Calculated properties

Formula; Symmetry; Case; Theory; Remark; Result
W2CSi; Imm2; -; HSE06; -; volume 12.6 Å³ per atom
ScGa3Al2; P-3m1; -; MACE-MPA-0 (machine-learned potential); "doubtful: it relaxed to a cell whose proportions differ from the given one's by over 8%; without LO-TO splitting"; top optical phonon 226 cm⁻¹
Ba2CaS3; Immm; -; MACE-MPA-0 (machine-learned potential); -; volume 30.4 Å³ per atom
B19 MoRh; Pmma; +2.4% uniaxial strain along [010]; r2SCAN; -; "density of states within about 0.2 eV of the Fermi level 0.787 states/eV per atom; mean Fermi velocity 5.052 10⁵ m/s; uniaxial stress, positive in tension 9.835 GPa"
CaPd2PSb; I4mm; -; LDA; -; density of states within about 0.2 eV of the Fermi level 0.383 states/eV per atom
Rb3InH6; Fm-3m; -; WC; -; energy of formation -0.08 eV per atom
MgPt6Al; P4/mmm; -; HSE06; -; density of states within about 0.2 eV of the Fermi level 0.566 states/eV per atom
Hf2InN; P63/mmc; biaxially strained by +3% in the (11-20) plane; WC; -; density of states within about 0.2 eV of the Fermi level 0.374 states/eV per atom